C14H8I2N4 in P2_1/c was studied in r²SCAN+rVV10, where its electron effective mass equals 5.40 electron masses.
Within r²SCAN+rVV10, Ba6Te5S in C2/m is found to have an electron effective mass of 0.40 electron masses.
Within DFT-r2SCAN, α-samarium(III) sulfide is found to have an electron effective mass of 0.40 electron masses.
thallium iron bromide (TlFeBr5) in P-1 was studied in r²SCAN+U+rVV10, where its electron effective mass equals 3.30 electron masses.
Within r²SCAN+U+rVV10, CrCl3·6H2O in C2/c is found to have an electron effective mass of 11.00 electron masses.
C22H18Br2N2O8 in C2/m was studied in r²SCAN+rVV10, where its electron effective mass equals 4.60 electron masses.
Ca2AlGeP in P2_1/m was studied in DFT-r2SCAN, where its electron effective mass equals 0.29 electron masses.
Cs2Li2GeCl6 in C2/m was studied in r²SCAN+rVV10, where its electron effective mass equals 0.67 electron masses.
CsBe2MnCl8 in P-1 was studied in r²SCAN+U+rVV10, where its electron effective mass equals 2.80 electron masses.
Within r²SCAN+rVV10, FrTbTe2 in R-3m is found to have an electron effective mass of 0.44 electron masses.
Within r²SCAN+U+rVV10, MnInBr2F in P4/mmm is found to have an electron effective mass of 0.24 electron masses.
Within DFT-r2SCAN, SrReF6 in Fm-3m is found to have an electron effective mass of 6.40 electron masses.
Within DFT-r2SCAN, cesium magnesium fluoride (Cs2MgF4) in I4/mmm is found to have an electron effective mass of 0.48 electron masses.
C8H13NO7 in P-1 was studied in r²SCAN+rVV10, where its electron effective mass equals 11.00 electron masses.
Within r²SCAN+U, sodium cobalt oxide (Na3CoO4) in Fmm2 is found to have an electron effective mass of 7.80 electron masses.
Within r²SCAN+rVV10, potassium silver telluride (KAgTe) in P6_3/mmc is found to have an electron effective mass of 0.12 electron masses.